Simulation summary

| Compound | Symmetry | Theory | Cell volume per atom [Å³ per atom] |
|---|---|---|---|
| GaTaAs2Br2 | Pm | PBE+D3(BJ) | 22.9 |